Q: What does RPBE give for Si2H6 adsorbed on bare Cu(111) (coverage 1.14 per nm², intact) (remark: partly dissociated, with a bond stretched by over 18%; at best metastable, as a reacted form is lower in r2SCAN+rVV10)?
A: The shortest bond from adsorbate Si to surface Cu is 2.39 Å.